Formula  Symmetry  Case  Theory  Remark  Calculated direct gap E_g,dir [eV]
Al3GaP4S12Se4  P1  +1% biaxial strain in the (001) plane  DFT (PBEsol)  -  1.979
Hf₂ZrSe₄Te₂  P3̄m1, No. 164  +1.5% biaxial strain in the (0001) plane, other dimensions held  r²SCAN+D3(BJ)  doubtful: the gap is so narrow that the bands may be crossed or inverted  0.497
ordered MoS₀.₅Se₁.₅  P3m1, No. 156  -  HSE06+D3(BJ)  -  1.540
TeSe3O8  Pm  -  PBEsol+D3(BJ)  -  3.312